Relaxed structures from a DFT study of these cases:
- (ethylcyclopentadienyl)(pyrrolyl)ruthenium adsorbed on amorphous Al2O3 with 7.2 OH per nm²
- the reaction O-H* + Ru(EtCp)(NC4H4) → O-Ru(EtCp)* + pyrrole (Ru(EtCp)(NC4H4) = (ethylcyclopentadienyl)(pyrrolyl)ruthenium) on amorphous Al2O3 with 7.2 OH per nm²
- the reaction O-H* + Ru(EtCp)(NC4H4) → O-Ru(NC4H4)* + EtCpH (Ru(EtCp)(NC4H4) = (ethylcyclopentadienyl)(pyrrolyl)ruthenium) on amorphous Al2O3 with 7.2 OH per nm²

They can include metastable forms and reference structures, such as a clean host or a free molecule. Learned potentials proposed many of the starting structures, and made any amorphous part.

A slab (Al36C11H27NO61Ru), relaxed in r2SCAN+rVV10 with the first 52 atoms held:
137
Lattice="10.3634 0 0 -0.0736 10.699 0 0 0 32.5" pbc="T T F"
H 0.559 4.656 6
H 9.607 0.713 6.199
H 5.632 10.403 6.731
O 0.467 5.129 6.829
O 9.748 10.666 6.761
H 9.216 6.821 7.071
O 5.081 10.394 7.52
H 5.85 3.325 7.611
H 1.074 0.032 7.696
O 8.667 6.339 7.703
O 9.895 2.857 7.856
O 7.309 9.059 7.923
O 7.394 1.112 8.008
O 5.21 2.731 8.013
O 2.407 3.369 8.13
Al 9.449 4.684 8.081
Al 1.776 5.05 8.104
O 2.843 6.349 8.106
Al 8.641 10.293 8.097
O 1.708 0.529 8.281
Al 1.059 2.227 8.485
Al 5.694 1.061 8.626
O 7.882 4.029 8.639
O 9.609 8.793 8.656
Al 8.473 2.212 8.85
Al 5.698 9.097 8.78
Al 8.071 7.672 8.858
O 3.776 9.044 9.201
Al 3.864 3.176 9.336
O 0.419 4.942 9.326
O 9.387 0.712 9.424
Al 3.141 7.388 9.432
O 4.031 1.361 9.509
O 6.329 7.542 9.528
Al 2.936 10.63 9.5
O 5.972 10.427 9.972
Al 6.879 4.149 10.114
O 0.801 2.328 10.245
O 5.134 4.168 10.174
Al 10.305 8.272 10.16
O 1.593 7.613 10.329
O 9.011 7.104 10.36
O 7.605 2.534 10.503
O 2.728 4.054 10.619
Al 0.226 0.58 10.739
O 4.096 6.629 10.674
Al 0.954 4.024 10.781
O 1.936 10.629 10.955
O 7.274 5.504 11.122
Al 5.875 6.843 11.183
O 9.971 9.604 11.252
Al 4.009 4.947 11.604
Al 8.886 5.931 11.689
Al 5.94 10.146 11.673
O 10.055 4.547 11.957
Al 8.082 1.785 12.055
Al 1.975 7.259 12.078
O 9.828 1.372 12.217
O 6.328 8.416 12.182
O 7.224 0.356 12.451
O 2.456 5.637 12.569
O 5.233 5.941 12.612
O 4.442 10.558 12.582
O 0.26 7.446 12.692
Al 2.56 10.373 12.709
O 4.495 3.549 12.771
Al 10.046 9.149 12.895
O 2.741 8.513 13.043
O 7.616 3.047 13.182
O 2.299 1.415 13.338
O 8.609 5.932 13.495
O 0.875 10.194 13.545
Al 0.425 1.187 13.725
Al 3.475 2.582 13.833
Al 6 3.294 13.758
Al 9.681 4.372 13.8
Al 7.02 8.529 13.839
O 8.777 8.633 13.971
Al 5.054 0.123 14.292
Al 2.255 5.348 14.315
Al 5.116 6.127 14.31
O 0.283 2.903 14.398
Al 9.948 7.049 14.449
O 5.047 1.885 14.512
O 0.535 5.512 14.539
H 1.239 3.246 14.707
O 2.6 3.725 14.814
O 6.472 7.144 14.781
O 6.502 9.998 14.77
O 9.415 0.887 14.938
O 6.036 4.692 14.898
O 3.483 6.554 14.859
Al 2.821 8.323 14.91
O 3.611 9.976 15.003
Al 7.621 5.634 15.055
O 0.991 8.007 15.248
O 8.639 4.152 15.312
Al 7.962 10.681 15.574
Al 9.164 2.519 15.779
O 8.822 6.754 15.927
H 0.91 7.967 16.211
O 7.587 1.614 16.305
H 8.495 7.607 16.281
H 6.723 1.975 16.51
O 3.111 8.401 16.731
O 8.347 9.478 16.777
H 4.512 2.394 16.863
Ru 3.571 10.332 17.103
O 10.183 2.641 17.192
H 9.137 9.638 17.299
H 0.722 4.298 17.419
H 2.932 7.72 17.397
C 4.216 1.647 17.586
H 1.986 1.892 17.636
H 3.176 4.287 17.924
N 1.207 5.088 17.854
C 2.874 1.384 17.991
H 6.126 0.578 18.114
H 9.835 2.407 18.052
C 5.057 0.688 18.237
C 2.522 5.094 18.211
H 9.901 6.365 18.174
C 0.588 6.201 18.348
H 5.419 8.158 18.445
C 2.764 6.24 18.941
C 2.904 0.31 18.953
C 1.53 6.944 19.03
H 6.649 9.213 19.117
C 4.178 10.566 19.111
H 3.71 6.521 19.377
C 5.77 8.619 19.371
H 1.968 10.575 19.438
H 1.351 7.878 19.541
C 4.671 9.472 20.001
H 6.087 7.83 20.056
H 3.82 8.842 20.276
H 5.038 9.912 20.937
